First-principles data

C₈H₆S₂ in P2₁/c, under +3.6% shear between [001] and [010] by rVV10 => softest optical mode frequency at q = 0 (negative if unstable) 34.85 cm⁻¹
MnRu₂Al₃ in P4/mmm by r2SCAN (remark: doubtful) => softest optical mode frequency at q = 0 (negative if unstable) 119.6 cm⁻¹
MgTlO₆I in P312 by SevenNet-0 (machine-learned potential) => softest optical mode frequency at q = 0 (negative if unstable) 97.80 cm⁻¹
Al4ZrTiO10 in Amm2 by rigid-ion Morse (force field) => softest optical mode frequency at q = 0 (negative if unstable) 100.0 cm⁻¹
Mo₄Ru₃Al in Pmmm by MACE-MPA-0 (machine-learned potential) => softest optical mode frequency at q = 0 (negative if unstable) -156.2 cm⁻¹
3R-copper indium oxide, ε_[11̄00] = -1%, uniaxial by LDA => softest optical mode frequency at q = 0 (negative if unstable) 118.8 cm⁻¹
Hf₃Co₂Ni₃ in P6̄2m by SevenNet-0 (machine-learned potential) (remark: doubtful: it relaxed to a cell whose proportions differ from the given one's by over 8%) => softest optical mode frequency at q = 0 (negative if unstable) 77.41 cm⁻¹
Al₇PAs₆ in R3m by PET-MAD-S 1.6 (machine-learned potential) => softest optical mode frequency at q = 0 (negative if unstable) 41.54 cm⁻¹
Cu2ZnGeS4 in Ama2 by PET-MAD-S 1.6 (machine-learned potential) => softest optical mode frequency at q = 0 (negative if unstable) 57.09 cm⁻¹
PdS (palladium monosulfide) in P6₃/mmc, +1% equibiaxial strain in (0001) by PBEsol => softest optical mode frequency at q = 0 (negative if unstable) 80.81 cm⁻¹
SrAu₃Ga in I4mm by MACE-MPA-0 (machine-learned potential) => softest optical mode frequency at q = 0 (negative if unstable) 10.02 cm⁻¹
BaNiBi₂ in Cmcm by PET-OMat-S (machine-learned potential) => softest optical mode frequency at q = 0 (negative if unstable) 20.77 cm⁻¹